Computed values

N_O defect near the interface between amorphous SiO₂ and the amorphous InGaZnO₄ beneath it, d = 3.0 Å from interface 1 into a-InGaZnO₄, first shell 1 Ga / 1 In / 2 Zn by TASK (remark: one site in one model; a metastable level in HSE06; the glass itself may hold the carrier; includes a wider rearrangement of the stack; not converged with the cell's size; an unsure charge correction; its depth differs with its charge; the same calculation in HSE06 missed its lab check) → (+4/+3) charge transition level above the VBM of amorphous InGaZnO₄ 1.90 eV
H-terminated Si(001)-(2×1), reaction GeH3SiH3(g) + H* → GeH3* + SiH4(g) (exchange with a surface group; the molecule's Ge atom gives one of its own H atoms to the leaving group, and takes the surface's) at a surface Si atom, 2.36 nm² surface cell by r²SCAN+rVV10 → Δμ⊥ per cell after the step vs. the surface before it (positive outward, any gas product removed) -0.01 e Å